DFT results

ωB97M-V//ωB97X-D3(BJ) gives gaseous GaCl2(SMe) (name: dichloro(methanethiolato)gallium) a change in the cation's energy on relaxing from the neutral's geometry of -0.39 eV and a change in the anion's energy on relaxing from the neutral's geometry of -1.43 eV. binary-encounter-Bethe (BEB) theory on Hartree-Fock orbitals with an ωB97M-V threshold gives gaseous Al(OEt)3 (name: triethoxoaluminium) (remark: not checked against measurements) an electron-impact ionization rate coefficient (Maxwellian electrons, kT = 2 eV) of 3.1e-16 m³/s, an electron-impact ionization rate coefficient (Maxwellian electrons, kT = 3 eV) of 3e-15 m³/s, an electron-impact ionization rate coefficient (Maxwellian electrons, kT = 5 eV) of 2.3e-14 m³/s and an electron-impact ionization rate coefficient (Maxwellian electrons, kT = 10 eV) of 1.4e-13 m³/s. r2SCAN-D4//ωB97X-D3(BJ) gives H atom loss from gaseous BH3 to form BH2 (remark: not checked against measurements) a bond dissociation energy at 0 K of 4.28 eV. r2SCAN on r2SCAN+rVV10 geometries gives a free-standing (111) film of 4 cation layers cut from brookite (Pbca) TiO2 (indexed on a 9.2 × 5.4 × 5.1 Å cell, bare) (remark: not checked against measurements; these methods wrongly put other TiO2 phases below rutile) an energy relative to the bulk rutile (P42/mnm) phase of 259.0 meV per cation and an energy of the crystal that it was cut from relative to the bulk rutile (P42/mnm) phase of -28.7 meV per cation. PBEsol ΔSCF on r2SCAN+rVV10 geometries gives a Zn atom (in CH3Zn; bonded to C, and to Si of the surface) of reacted ZnMe2 (split into CH3Zn (on Si) and CH3 (on Si)) on bare Si(100) p(2×2) surface with tilted dimers (θ = 0.85 nm⁻²) (remark: its lab check passed, but had no case like this; its calibration, in a metal, may not carry over; other products may be lower) a core-level Zn 2p3/2 binding energy (from the vacuum level of the adsorbate-free surface, calibrated to one measured line) of 1027.25 eV. ωB97M-V//ωB97X-D3(BJ) gives gaseous GeCl3(OEt) (name: trichloro(ethoxy)germane) a change in the anion's energy on relaxing from the neutral's geometry of -1.50 eV. r2SCAN meta-GGA gives Re substituting for Mo at the Σ9 (114)[1-10] symmetric tilt grain boundary in bcc Mo (rhenium at an areal density of one atom per 0.21 nm² of interface, tensile loading normal to the interface at 0 K, no transverse strain allowed, 36-site bicrystal with a minimum width of 4.5 Å and interfaces 14 Å apart) (remark: not checked against measurements; usually a few % past an instability) an ideal tensile strength (the highest normal stress) of 31.9 GPa. r2SCAN-D4//ωB97X-D3(BJ) predicts that the gas-phase ion-pair formation e⁻ + CF2CFCF2 → CF2CFCF⁺ + F⁻ + e⁻ (parent molecule: pentafluoroallyl radical) (remark: not checked against measurements) has a thermochemical threshold energy at 0 K of 10.01 eV.